Calculated properties

PBEsol ΔSCF on r2SCAN+rVV10 geometries gives a Cl atom (bonded to W, and to 2 Mo of the surface) of intact adsorbed WCl5 on Mo(110) with one threefold-site O atom per two top-layer Mo atoms (2×1 periodicity) (coverage 0.89 per nm²) (remark: its lab check passed, but had no case like this; partly dissociated, with a bond stretched by over 18%; at best metastable, as a reacted form is lower) a BE(Cl 2p3/2) relative to the Fermi edge with single-line experimental calibration of 198.81 eV.

r2SCAN ΔSCF on r2SCAN+rVV10 geometries gives a Cl atom (bonded to Al, and to Al of the surface; Cl-Al 2.61 Å, Cl-surface Al 2.18 Å) of intact adsorbed AlCl3 on pristine am-Al2O3 surface (coverage 0.90 per nm²) (remark: its lab check passed, but had no case like this; one small patch, and a learned potential made the glass; partly dissociated, with a bond stretched by over 18%; a bond of the surface opens) a Cl 2p3/2 BE (vs. E_vac of the adsorbate-free surface, one-point calibration to experiment) of 205.50 eV.